DFT results

Q: What does ΔSCF r2SCAN give for the NV⁻ defect with three side carbon atoms in cubic SiC strained by (−2, −2, +1)%?
A: The zero-phonon line is 1.034 eV.

Q: What does VASP (PBE, k-mesh) give for the negatively charged NV center in cubic SiC with Ge at three cap sites and strain components of −2%, −2% and +0.5%?
A: The zero-phonon line is 1.002 eV, the radiative lifetime is 97.0 ns and the Stark dipole along z is 1.65 D.

Q: What does ΔSCF with r2SCAN (spin-purified singlet) give for hexagonal boron nitride strained by (0%, +1%) with C replacing the B atoms at (-1,-1), (0,0), (1,0), (1,1) and the N atoms at (-1,-1), (0,0), (1,0) and with Be replacing the B atom at (0,-1)?
A: The zero-phonon line is 2.690 eV.